bcc tungsten, Bi at infinite dilution
functional: r2SCAN
heat of solution of Bi on W's site: 3.93 eV
heat of solution of Bi on W's site at saturation: 3.93 eV
change of volume by one atom of Bi on W's site: 6.3 Å³